First-principles data

With BEEF-vdW, we obtain for monoclinic Cs2CaCd2Te4 (C2/m) an electron band mass of 0.24 mₑ. Calculations on tetragonal TaTiNb4Si4 (P4/m) with r²SCAN yield a cell volume per atom of 15.7 Å3/atom. Calculations on wurtzite CdS (P63mc) with r²SCAN yield a lowest optical phonon frequency at Γ (imaginary shown as negative) of 42.00 cm-1, a lattice thermal conductivity at 300 K, averaged over x, y and z of 14.71 W m-1 K-1, a phonon thermal conductivity κph in the plane normal to c at 300 K of 14.43 W m-1 K-1, a lattice thermal conductivity in the c direction at 300 K of 15.27 W m-1 K-1 and an average κL at 300 K (isotopically pure) of 15.49 W m-1 K-1. Measurements on it find a thermal conductivity of 15.9 W/(m K) (287 K), a thermal conductivity of 14 W/(m K) (greenockite, in the basal plane) and a thermal conductivity of 0.2 W/(cm K) (wurtzite, along c). Calculations on monoclinic MnGa2S2O2 (C2) with HSE (remark: not the ground state) yield a heat of formation of -1.38 eV atom⁻¹. Calculations on rhombohedral Hf2InN (R-3m) with GGA-PBEsol yield a cell volume per atom of 16.4 Å3/atom. Calculations on rhombohedral AuCuBr6 (R-3) with GGA-PBEsol (remark: without LO-TO splitting) yield a highest phonon wavenumber at q = 0 (without LO–TO splitting) of 200 cm-1. With GGA-PBEsol, we obtain for trigonal NbTaCN (P31m) a heat of formation of -0.78 eV atom⁻¹. Calculations on tetragonal SrCuCl4 (I4/mcm) with HSE (remark: not the ground state) yield a heat of formation of -1.66 eV atom⁻¹. Calculations on tetragonal CaCdYZn (P4mm) with PET-OMat-S (machine-learned potential) yield an arithmetic mean of the Voigt and Reuss shear moduli of 25.48 GPa, a Young's modulus (Voigt–Reuss–Hill average) of 63.48 GPa, an elastic constant C11 of 65.16 GPa, an elastic constant C12 of 32.43 GPa, an elastic constant C13 of 28.26 GPa and an elastic constant C33 of 66.21 GPa. Calculations on monoclinic In3AlNP3 (Cm) with GGA-PBEsol yield a lowest optical phonon frequency at Γ (imaginary shown as negative) of 53.36 cm-1. Calculations on tetragonal Cs2KMoBrF5 (I4mm) ((001)-plane biaxial strain: +3%) with r²SCAN+D3(BJ)-ATM yield a net magnetization of 0.30 Bohr magnetons per atom. With GGA-PBEsol, we obtain for orthorhombic MgCdZn2Te4 (Amm2) (remark: doubtful) a ⟨ε∞⟩ of 8.086 and a directionally averaged long-wavelength refractive index of 2.844.